Simulation summary

ordered MnAs₀.₇₅P₀.₂₅ in Pmm2, #25 / r2SCAN / magnetisation 1.25 T / spin polarisation at Fermi level 8 %